Simulation summary

Formula & Space group & Theory & Density of states at the Fermi energy including spin-orbit interaction [per eV per atom] \\
\hline
Sn4Au7Ca3 & Imm2, orthorhombic & r2SCAN & 0.36 \\